DFT results

Calculations on MoCp2Cl2 adsorbed on Mo(110) precovered with 14.3 Al per nm² (surface cell area 1.75 nm²) with rev-vdW-DF2 yield a nearest-neighbour Cl_ads–Al_surf distance of 2.33 angstrom, a largest Mo-C bond length inside the adsorbate of 2.38 angstrom, a max. C-C bond length (adsorbate) of 1.44 angstrom and a largest Mo-Cl bond length inside the adsorbate of 2.67 angstrom.